Simulation summary

Ni₆Sc₂B [R-3m] was studied in r²SCAN, where its ratio of absorption cross-section to particle volume for a small sphere suspended in water at wavelengths of 400 to 700 nm equals 14 μm²/μm³ and its ratio of absorption cross-section to particle volume for a small sphere suspended in water at wavelengths of 700 to 1350 nm equals 3.7 μm²/μm³.

Within r²SCAN, Ta3W2Pd [P4/mmm] is found to have an incompressibility of 238 GPa.